{"formula": "Ba2CuAl", "sg": "#160", "xc": "HSE06", "average volume per atom [Å³/atom]": 41}
{"formula": "Ba2CdC3N6", "sg": "#12", "xc": "GW (G0W0@PBEsol)", "calculated band gap [eV]": 4.1}
{"formula": "WSiGe", "sg": "#153", "xc": "PBEsol", "remark": "without LO-TO splitting", "highest-frequency Γ mode without LO–TO splitting [cm^-1]": 359}
{"formula": "LuOF", "sg": "Pnma", "xc": "PET-OMAD-S (machine-learned potential)", "remark": "doubtful: it relaxed to a cell whose proportions differ from the given one's by over 8%", "isotropic shear modulus μ (Hill approximation) [GPa]": 73.73, "Young's modulus (Voigt–Reuss–Hill average) [GPa]": 183.5, "Voigt-Reuss-Hill Poisson ratio ν_VRH": 0.244, "v_L (polycrystal) [km s⁻¹]": 4.915, "transverse sound velocity v_t of the polycrystalline aggregate [km s⁻¹]": 2.859, "elastic Debye temperature θ_D [K]": 402.8}
{"formula": "SrTe", "sg": "#216", "xc": "r2SCAN", "average volume per atom [Å³/atom]": 52}
{"formula": "Ga5PAsSb3", "sg": "R3m", "xc": "PBEsol", "elastic stiffness coefficient c44 [GPa]": 31.15, "Voigt-Reuss-Hill Poisson ratio ν_VRH": 0.259, "calculated Vickers hardness (empirical relation) [GPa]": 5.072, "v_L (polycrystal) [km s⁻¹]": 4.408, "transverse sound velocity v_t of the polycrystalline aggregate [km s⁻¹]": 2.514, "elastic Debye temperature θ_D [K]": 282.2}
{"formula": "In2BNP2", "sg": "#8", "xc": "r2SCAN", "softest optical mode frequency at q = 0 (negative if unstable) [cm^-1]": 77.98}
{"formula": "YAgZn", "sg": "#187", "xc": "rSCAN", "remark": "doubtful: it includes the strain energy of another functional's geometry", "ΔH_f [eV per atom]": -0.4}
{"formula": "HfZr3C4", "sg": "#8", "case": "cell parameters taken from HfZr3B4", "xc": "PET-OMAD-S (machine-learned potential)", "softest optical mode frequency at q = 0 (negative if unstable) [cm^-1]": 44.42}
{"formula": "W3Rh", "sg": "#71", "case": "cell parameters taken from W3Ag", "xc": "PBEsol+DMFT", "calculated band gap [eV]": 0.0}
{"formula": "TaNi5", "sg": "C2/m", "xc": "r2SCAN", "ΔH_f [eV per atom]": -0.2}
{"formula": "W2MnSe4Te2", "sg": "#156", "xc": "LDA", "remark": "not the ground state", "density of states within about 0.2 eV of the Fermi energy [states/eV per atom]": 0.232, "spin polarisation of the electronic states near the Fermi level [%]": 82.53, "max. atomic spin moment m_s [μB]": 1.220}